| Compound | Symmetry | Theory | Result |
|---|---|---|---|
| CuLi₂P₂O₇ | C2/c | r²SCAN | rms displacement at 298 K (P, a) 0.075 Å; rms displacement at 298 K (P, b) 0.084 Å; rms displacement at 298 K (P, c) 0.090 Å; rms displacement at 298 K (O, a) 0.090 Å; rms displacement at 298 K (O, b) 0.118 Å; rms displacement at 298 K (O, c) 0.122 Å |
| InS | R-3m | r2SCAN+rVV10 | rms displacement at 298 K (In, c) 0.132 Å; rms displacement at 298 K (In, perpendicular to c) 0.110 Å; rms displacement at 298 K (S, c) 0.127 Å; rms displacement at 298 K (S, perpendicular to c) 0.108 Å |
| VPbO₃Cl | Pnma | r2SCAN+rVV10 | rms displacement at 298 K (O, a) 0.116 Å; rms displacement at 298 K (O, b) 0.103 Å; rms displacement at 298 K (O, c) 0.108 Å; rms displacement at 298 K (Cl, a) 0.108 Å; rms displacement at 298 K (Cl, b) 0.101 Å; rms displacement at 298 K (Cl, c) 0.127 Å |
| Gd2HfO5 | C2/c | r²SCAN | rms displacement at 298 K (O, a) 0.096 Å; rms displacement at 298 K (O, b) 0.091 Å; rms displacement at 298 K (O, c) 0.102 Å |
| Er₂Cs₃Br₉ | R3̄c | r2SCAN+rVV10 | rms displacement at 298 K (Cs, c) 0.188 Å; rms displacement at 298 K (Cs, perpendicular to c) 0.178 Å; rms displacement at 298 K (Er, c) 0.142 Å; rms displacement at 298 K (Er, perpendicular to c) 0.129 Å; rms displacement at 298 K (Br, c) 0.173 Å; rms displacement at 298 K (Br, perpendicular to c) 0.165 Å |
| ZnSiTeO₆ | P3̄1c | r²SCAN | rms displacement at 298 K (O, c) 0.072 Å; rms displacement at 298 K (O, perpendicular to c) 0.067 Å |
| C₁₀H₆CoN₆NaO₈ | P1̄ | r2SCAN+rVV10 | rms displacement at 298 K (Na, a) 0.151 Å; rms displacement at 298 K (Na, b) 0.146 Å; rms displacement at 298 K (Na, c) 0.129 Å; rms displacement at 298 K (Co, a) 0.118 Å; rms displacement at 298 K (Co, b) 0.122 Å; rms displacement at 298 K (Co, c) 0.106 Å |
| monoclinic W₂ErKO₈ | - | r²SCAN | rms displacement at 298 K (K, a) 0.124 Å; rms displacement at 298 K (K, b) 0.115 Å; rms displacement at 298 K (K, c) 0.126 Å; rms displacement at 298 K (Er, a) 0.084 Å; rms displacement at 298 K (Er, b) 0.063 Å; rms displacement at 298 K (Er, c) 0.068 Å |
| ZrHfN₂ | P6₃/mmc | r²SCAN | rms displacement at 298 K (Hf, c) 0.056 Å; rms displacement at 298 K (Hf, perpendicular to c) 0.048 Å; rms displacement at 298 K (Zr, c) 0.045 Å; rms displacement at 298 K (Zr, perpendicular to c) 0.047 Å; rms displacement at 298 K (N, c) 0.057 Å; rms displacement at 298 K (N, perpendicular to c) 0.058 Å |
| AlZr₃C | Cmcm | r²SCAN | rms displacement at 298 K (C, a) 0.066 Å; rms displacement at 298 K (C, b) 0.073 Å; rms displacement at 298 K (C, c) 0.068 Å |
| PbFCl-type CaHCl | P4/nmm | r²SCAN | rms displacement at 298 K (Ca, c) 0.119 Å; rms displacement at 298 K (Ca, perpendicular to c) 0.090 Å; rms displacement at 298 K (H, c) 0.156 Å; rms displacement at 298 K (H, perpendicular to c) 0.148 Å; rms displacement at 298 K (Cl, c) 0.115 Å; rms displacement at 298 K (Cl, perpendicular to c) 0.104 Å |
| MnZn₂TeO₆ | C2/c | r2SCAN+U | rms displacement at 298 K (Te, a) 0.065 Å; rms displacement at 298 K (Te, b) 0.059 Å; rms displacement at 298 K (Te, c) 0.056 Å; rms displacement at 298 K (O, a) 0.090 Å; rms displacement at 298 K (O, b) 0.082 Å; rms displacement at 298 K (O, c) 0.079 Å |
| LiAlC₂N₄ | Pbcn | r²SCAN | rms displacement at 298 K (Li, a) 0.126 Å; rms displacement at 298 K (Li, b) 0.130 Å; rms displacement at 298 K (Li, c) 0.133 Å; rms displacement at 298 K (Al, a) 0.063 Å; rms displacement at 298 K (Al, b) 0.078 Å; rms displacement at 298 K (Al, c) 0.072 Å |
| ZrNF | P2₁/c | r²SCAN | rms displacement at 298 K (Zr, a) 0.059 Å; rms displacement at 298 K (Zr, b) 0.059 Å; rms displacement at 298 K (Zr, c) 0.061 Å; rms displacement at 298 K (N, a) 0.080 Å; rms displacement at 298 K (N, b) 0.063 Å; rms displacement at 298 K (N, c) 0.065 Å |
| perovskite CoNaF₃ | - | r2SCAN+U | rms displacement at 298 K (Na, a) 0.116 Å; rms displacement at 298 K (Na, b) 0.146 Å; rms displacement at 298 K (Na, c) 0.121 Å; rms displacement at 298 K (Co, a) 0.079 Å; rms displacement at 298 K (Co, b) 0.084 Å; rms displacement at 298 K (Co, c) 0.083 Å |
| VNb₆Rb₂Cl₁₈ | R3̄ | r2SCAN+U | rms displacement at 298 K (Cl, c) 0.114 Å; rms displacement at 298 K (Cl, perpendicular to c) 0.113 Å |